Calculated properties

We ran r²SCAN on an O atom (bonded to 3 In and 1 Zn; 2.91 Å from the defect) at interstitial H (charge -1; as a hydroxyl; nearest metals In at 2.7 Å, In at 2.7 Å, In at 2.7 Å, In at 2.8 Å and Ga at 3.1 Å) in a-In–Ga–Zn–O with cation ratio In:Ga:Zn = 3:1:1 (remark: not checked against measurements; a learned potential made the glass; metals trap two of the electrons, and in HSE06 such forms are almost never as stable as charge +1; includes a lasting rearrangement of the glass; without the cell's charged background, about 0.2 eV higher per unit of positive charge; with the core hole its sign may differ) and found that its initial-state O 1s binding-energy shift (relative to its element's mean in the defect-free film) is 0.66 eV and its initial-state O 1s binding-energy shift (relative to the same atom without the defect) is 0.09 eV.
When the reaction HCOOH* → CHOH* + O* on Mo(110) precovered with 4.5 N(CH3)2 per nm² (1.12 nm² cell) is calculated with harmonic transition-state theory on optB88-vdW//rev-vdW-DF2 (remark: the same calculation in rev-vdW-DF2 missed its lab check on clean surfaces' barriers; the layer rearranges into a higher form than its reference, and a lower one may exist), the log10 of the forward rate constant in s⁻¹ (200 °C) is 9.7, the log10 of the forward rate constant in s⁻¹ (300 °C) is 10.3, the log10 of the forward rate constant in s⁻¹ (400 °C) is 10.7 and the log10 of the backward rate constant in s⁻¹ (300 °C, per site at unit coverages) is -2.4.
When an O atom (bonded to 3 In and 1 Ga; 3.97 Å from the defect) at an O vacancy holding two H (charge 0; as two H on metals; the missing O was bonded to 2 In and 2 Ga; nearest metals In at 1.9 Å, Ga at 2.1 Å, In at 2.1 Å, Ga at 2.9 Å and Ga at 3.4 Å) in amorphous ternary oxide containing indium and gallium in a mole ratio of 2 to 1 is calculated with r²SCAN (remark: not checked against measurements; a learned potential made the glass; includes a lasting rearrangement of the glass; with the core hole its sign may differ), the initial-state O 1s binding-energy shift (relative to its element's mean in the defect-free film) is 0.10 eV and the initial-state O 1s binding-energy shift (relative to the same atom without the defect) is -0.23 eV.
When the complex formed by substitutional calcium on the gallium site and substitutional sulfur on the nitrogen site (CaGa–SN) in gallium(III) nitride (charge +1, spin 1/2, about Cs symmetry, nucleus: Ga with 4 N at 1.92 to 1.95 Å, 1.95 Å from the atom with the most spin, mean of 2 alike) is calculated with DD-PBE0 on HSE06 geometries, the quadrupole coupling eQVzz/h of ⁶⁹Ga is 18.7 MHz and the net spin on the atom (in its Voronoi cell) is -0.007 electrons.
We ran r²SCAN on Sc-doped wurtzite Zn0.67Mg0.33O with Sc on 12.5% of cation sites and charge-compensating vacancies on 6.25% of cation sites (zero stress, single Zn23Mg16Sc6O48 SQS, monodomain state) (remark: not checked against measurements) and found that its elastic constant C11 is 168 GPa, its elastic constant C12 is 104 GPa, its elastic constant C13 is 87 GPa, its elastic constant C33 is 96 GPa and its elastic constant C44 is 46 GPa.
We ran GGA-PBEsol on the band of the bend of OH bonded to Si (mixed with the motion of the slab's own bonds; the lower in wavenumber of 2 such; one mode per cell) at the reacting site before the step O-H* + SiH2I2 → O-SiH2I* + HI on OH-terminated amorphous SiO2 (4.1 OH nm⁻²) (1.5 nm² surface cell) (remark: such values missed their lab check in r2SCAN+rVV10; one small patch, and a learned potential made the glass; less sure, as it couples to atoms that were held) and found that its harmonic wavenumber is 812 cm-1.
When H absorbed interstitially just under the Al-terminated NiAl(100) surface (H: 1.5 at./nm², strongest-binding site 2.15–4.3 Å deep) is calculated with RPBE on rescaled rev-vdW-DF2 geometries (remark: the same calculation in rev-vdW-DF2 missed its lab check on pure metals), the energy relative to H on the surface is 1.33 eV.
We ran LAK on r2SCAN geometries on an O atom (bonded to 4 Zn; 3.41 Å from the defect) at an O vacancy holding one H (charge +1; as H on metal; the missing O was bonded to 2 In and 2 Zn; nearest metals Zn at 2.0 Å, In at 2.3 Å, In at 2.3 Å, Zn at 3.0 Å and Zn at 3.1 Å) in a-In–Ga–Zn–O with cation ratio In:Ga:Zn = 2:1:3 (remark: such values missed their lab check; a learned potential made the glass) and found that its quadrupole coupling C_Q of ¹⁷O is 2.43 MHz.
When an ordered monolayer of the carboxylic acid C12H24O2 (R-COOH → RCOO* + ½ H2, R = undecyl) on pristine Ir(111) is calculated with BEEF-vdW on rev-vdW-DF2 geometries (remark: this kind of calculation missed its lab check), the packing density with the lowest energy per molecule (out of 3.93, 4.49 and 5.24) is 5.24 molecules/nm².
When substitutional osmium on the gallium site (OsGa) in gallium(III) arsenide (overall spin moment 1 μB when the defect charge is 0, 2 μB when it is -1) is calculated with HISS (remark: the spin is unsure), the mass-weighted displacement ΔQ between the charge states (0/-1) is 2.63 amu^½ Å and the largest displacement of an atom between the charge states (0/-1) is 0.10 Å.
We ran RPBE//rev-vdW-DF2 on the reaction MoH2Cp2* → MoH2(cyclo[CCHCHCHCH])(Cp)* + H* on Si-terminated tetragonal MoSi2(112) precovered with 3.0 (Cp) per nm² (supercell area of 1.65 nm²) (remark: the search may have missed a lower arrangement of the layer; the reactant is unbound in this method, so this means little) and found that its activation barrier from the adsorbed reactant is 1.60 eV.
We ran PBE0-D3(BJ)//ωB97X-D3(BJ) on the gas-phase ion-pair formation e⁻ + Hf(GeH3)(NMe2)3 → Hf(NMe2)3⁺ + GeH3⁻ + e⁻ (remark: not checked against measurements) and found that its thermochemical threshold energy at 0 K is 6.78 eV.